DFT results

Task: estimate the DFT (r2SCAN) result for HfTi3N [Pmn21].
Answer: calculated band gap 0.00 eV

Q: What does DFT (r2SCAN) give for CaMg2N2 [P-3m1]?
A: The volume per atom is 13.1 Å³ per atom.

Task: estimate the r2SCAN+rVV10 result for Ca₂NI [R3̄m].
Answer: volume per atom 22.4 Å³ per atom

Task: estimate the DFT (r2SCAN) result for ScIn(BO₃)₂ [R3̄].
Answer: mass per unit volume 4.49 g/cm^3, E_hull (compound itself excluded from the hull) -3 meV/atom and atomization energy per atom 6.37 eV/atom